Bi$_{4}$CaLi$_{8}$Sr (space group No. 10); PBEsol; mean bond length at the Sr site for 14-fold coordination 3.513 Å; mean bond length at the Ca site for 14-fold coordination 3.488 Å